First-principles data

crystal, space group, case, theory, remark, result
"heavily zinc-doped GaN (P63mc, 6.25% of the gallium replaced, 2.7×10²¹ dopant atoms/cm³)", -, "without spin-orbit coupling, periodic arrangement of neutral dopant atoms, undoped bulk r2SCAN cell dimensions", DFT (r2SCAN), not checked against measurements, "valence-band shift ΔE_v relative to the undoped crystal, aligned at the host cores 0.261 eV; Bloch spectral weight of the VB edge 67 %; Zn character at the top of the valence band 9.9 %; exchange splitting of the valence band maximum (minority minus majority spin) 0.152 eV; conduction-band shift ΔE_c relative to the undoped crystal, aligned at the host cores 0.118 eV; spectral weight retained by the conduction band edge 99 %"
the gas-phase dissociative ionization e⁻ + Al(NCO) → Al + NCO⁺ + 2 e⁻, -, -, r2SCAN-D4//ωB97X-D3(BJ), not checked against measurements, thermodynamic energy threshold E_thr at 0 K 16.88 eV
rutile tin dioxide, "P4₂/mnm, tetragonal", "N–vacancy complex (N_O–V_O), charge +2, spin 1/2, about C2v symmetry, nucleus: O with 3 Sn at 1.96 to 2.06 Å, 3.32 Å from the atom with the most spin, mean of 2 alike", PBEsol on HSE06 geometries, -, Fermi contact hyperfine coupling a_iso of ¹⁷O 0.72 MHz; ¹⁷O anisotropic hfi parameter (A∥ − a)/2 0.07 MHz; ¹⁷O nuclear quadrupole coupling e²Qq/h 6.32 MHz; atomic spin population (Voronoi partitioning) -0.002 electrons
antipolar Pbca HfO₂ (100) slab in vacuum (6 cation layers), -, "Miller indices based on a 10.0 × 5.2 × 5.0 Å unit cell, each surface carrying 1 extra O in peroxide form per 26 Å² cell", HSE06 on r2SCAN+rVV10 geometries, this method missed its lab check; the k-mesh can miss a band edge, bulk-referenced ionization potential (average of the two surfaces) 8.71 eV
[Sn(NH₃)₄]²⁺ complex in water, -, "distorted seesaw, singlet", B3LYP-D4/C-PCM with no outer waters, -, r(N–H) for the most positive H 1.025 Å; zero point energy E_ZP 398.5 kJ mol⁻¹; CN_Sn 4
one Cl atom replacing one O atom in a-InGaZnO₄, -, "original O-site coordination: 1 Zn + 3 In at 1.97, 2.06, 2.20 and 2.21 Å, respectively", HISS, a learned potential made the glass; not checked against measurements; one site in one model, "reaction energy for filling the oxygen vacancy with ½Cl₂ (charge state 0 → +1, Fermi level at the CBM, negative if favorable) -1.05 eV; reaction energy for filling the oxygen vacancy with ½Cl₂ (charge state +2 → +1, Fermi level at the CBM, negative if favorable) -2.63 eV"
interstitial O near the interface of amorphous Al2O3 on amorphous InGaZnO4, -, "0.8 Å into the amorphous InGaZnO4 from interface 1, bonded to 1 O at charge +2, bonded to 1 Al + 1 Ga + 1 Zn at charge -2", DFT (r2SCAN), one site in one model; includes a wider rearrangement of the stack; the defect moves or rebonds away from this site; not converged with the cell's size; the same calculation in HSE06 missed its lab check, "effective correlation energy U (negative for negative-U behavior), charge state 0 -0.17 eV; effective correlation energy U (negative for negative-U behavior), charge state -1 -0.29 eV"
aqueous equilibrium [Ce(H2O)9]⁴⁺ + Cl⁻ ⇌ [CeCl(H2O)7]³⁺ + 2 H2O, -, -, PBE0-D3(BJ)/SMD//B3LYP-D4 with no outer waters, the same calculation in ωB97M-V/SMD missed its lab check; the method's mean absolute error on like measurements is 8.8 log units, log10 of the stability constant at 25 °C 12.7